Computed values

* α-cristobalite SiO2(101) with 4.9 single silanols per nm², reaction O-VOCl2* + NH3 → O-VOCl(NH2)* + HCl (co-reactant's ligand exchange; following O-H* + VOCl3 → O-VOCl2* + HCl; the grafted V is bonded to one O of the surface), 1.63 nm² cell: transition-state theory on RPBE//r²SCAN+rVV10 (remark: r2SCAN+rVV10 missed its lab check on barriers) decadic logarithm of the rate per available site in 1/s, from the gas phase over the barrier, at 1 Torr and 100 °C -9.5, decadic logarithm of the rate per available site in 1/s, from the gas phase over the barrier, at 1 Torr and 200 °C -7.2, decadic logarithm of the rate per available site in 1/s, from the gas phase over the barrier, at 1 Torr and 300 °C -5.7, decadic logarithm of the rate per available site in 1/s, from the gas phase over the barrier, at 1 Torr and 400 °C -4.7, log10 k (s⁻¹) for barrier crossing from the adsorbed state, 100 °C -0.8, log10 k (s⁻¹) for barrier crossing from the adsorbed state, 200 °C 2.0